Formula, System, Functional, Remark, Average effective coordination number of In, Average In bond length [Å], ⟨q_Bader⟩ of In [e], d_min(In–In) [Å], d_min(In–V_O) [Å], Mean per-bond change in bond vector at large distances from the dopants [Å]
free-standing (001) slab of monoclinic (P21/c) Hf0.5Zr0.5O2 with 6 cation layers, "Hf and Zr in alternate planes, 2×1 cell, bare, doped with 2 In for Hf and 1 O vacancy per 53 Å² cell, dopants in the outermost cation layer at the face with the lower vacuum level before doping", r2SCAN+rVV10, not checked against measurements, 4.3, 2.078, 1.89, 3.81, 2.29, 0.01